Compound  Symmetry  Method  Remark  Energy of mixing from Sr and Ba in the Im-3m structure [meV/atom]
ordered Ba₀.₂₅Sr₀.₇₅  Fm3̄m, cubic  WC  doubtful: it includes the strain energy of another functional's geometry  1.866